Computed values

Calculations on CrB-type ZrAl (temperature: 1200) with PET-OMAD, anharmonic (SCPH), on a structure that the potential relaxed and DFT didn't yield a static frequency of the softest supercell mode at 1200 K from SCPH with an MLIP of 45 1/cm, a SCPH static frequency of the lowest cell-doubling phonon at 1200 K with an MLIP of 45 1/cm, a static SCPH frequency of the lowest zone-center optical mode at 1200 K using an MLIP of 122 1/cm, a degree of anharmonicity at 1200 K with zero-point vibrations included (SCPH, ML potential) of 0.32, a volume at 1200 K from SCPH with a machine-learned potential of 19.86 Å³ per atom and a SCPH phonon free energy at 1200 K using a machine learning interatomic potential of -462.1 meV per atom.